Calculated properties

Calculations on Si substituting for P in In4N2PAs [P3m1] (1 in 4) with DFT-PBEsol yield an average DOS within approximately ±0.4 eV of the Fermi level of 0.158 states/eV per atom. With DFT (r2SCAN), we obtain for manganese substituting for nickel (MnNi) in Cu2Ni3Y [No. 191] (1 in 18) an average DOS within approximately ±0.4 eV of the Fermi level of 0.705 states/eV per atom, a DOS spin polarization near EF of -10.81 %, a total magnetization of the cell of 5.209 μB and a maximum local spin moment of 3.746 μB. Calculations on HfPd6Sc [No. 194] with MS0 yield an average DOS within approximately ±0.4 eV of the Fermi level of 0.567 states/eV per atom. With DFT-PBEsol, we obtain for magnesium substituting for titanium (MgTi) in Au2Ti [No. 139] (1 in 9) an average DOS within approximately ±0.4 eV of the Fermi level of 0.610 states/eV per atom, a DOS spin polarization near EF of 8.12 %, a total magnetization of the cell of 1 μB and a maximum local spin moment of 0.183 μB. Calculations on LaMg2Pt2 [No. 123] with DFT-PBEsol yield an average DOS within approximately ±0.4 eV of the Fermi level of 0.531 states/eV per atom. With hybrid DFT (HSE06), we obtain for a neutral Mg-on-Zn antisite in MgIrZn [C2/m] (36-atom cell) an average DOS within approximately ±0.4 eV of the Fermi level of 0.399 states/eV per atom. With SCAN+rVV10, we obtain for Pb substituting for Mg in Mg3Pt3Al2 [P63/mcm] (1 in 12) an average DOS within approximately ±0.4 eV of the Fermi level of 0.314 states/eV per atom. Calculations on molybdenum substituting for antimony (MoSb) (site 2 of 2) in La8Sb5Te [No. 82] (1 in 10) with hybrid DFT (HSE06) yield an average DOS within approximately ±0.4 eV of the Fermi level of 0.689 states/eV per atom. Calculations on Ge4SiSn7 [No. 156] with r2SCAN+SOC yield an average DOS within approximately ±0.4 eV of the Fermi level of 0.095 states/eV per atom. With OFR2, we obtain for Cu2FePd6 [No. 69] an average DOS within approximately ±0.4 eV of the Fermi level of 0.755 states/eV per atom, a DOS spin polarization near EF of -24.20 % and a maximum local spin moment of 3.315 μB. Calculations on the neutral sulfur vacancy (VS) (site 2 of 3) in BS5Y6 [No. 12] (36-atom cell) with DFT (r2SCAN) yield an average DOS within approximately ±0.4 eV of the Fermi level of 0.331 states/eV per atom. Calculations on La2Pd4Sn3Ge [C222] with BEEF-vdW yield an average DOS within approximately ±0.4 eV of the Fermi level of 0.598 states/eV per atom.